First-principles data

r2SCAN run on NbTaB₄ (P6/mmm, hexagonal), 1:1 superlattice (remark: doubtful) finished: elastic constant C12 = 140.3 GPa